F-terminated amorphous HfO2 (6.7 F nm⁻²), surface F atom (bonded to Hf; accepting an H bond from F; 1.5 Å below the adsorbate-free surface's top heavy atom) beside intact adsorbed HF, surface coverage 0.84 nm⁻²
functional: r2SCAN on r2SCAN+rVV10 geometries
remark: one small patch, and a learned potential made the glass; the surface is metastable, as it has a lower form; at best metastable, as a reacted form is lower; a bond of the surface opens
initial-state Bader charge of F (no core hole): -0.75 e
Q_Bader of F (final state, incl. core-hole charge): 0.02 e